| Crystal | Symmetry | Method | Formation energy per atom [eV per atom] | observed |
|---|---|---|---|---|
| Rb₂HgNiF₆ | P4/mmm, tetragonal | r2SCAN+U | -2.38 | - |
| BeCO₃ | P6̄, hexagonal | GGA-PBE | -1.80 | BeCO3 (phase not stated): formation enthalpy -245 kcal/mol (298.15 K) |
| Na₂MgF₄ | Cmmm, orthorhombic | r²SCAN | -3.31 | - |
| BPN₂F₂ | P2₁, monoclinic | r²SCAN | -1.69 | - |
| CrTa₃Se₆ | P6₃22, hexagonal | GGA-PBE | -0.76 | - |
| MnPdAs | F-43m | GGA-PBE | -0.17 | - |
| Lu₂Pt₆B | Fm3̄m, cubic | r²SCAN | -1.06 | - |
| Pb₂ZnF₆ | R3̄, rhombohedral | r²SCAN | -2.51 | - |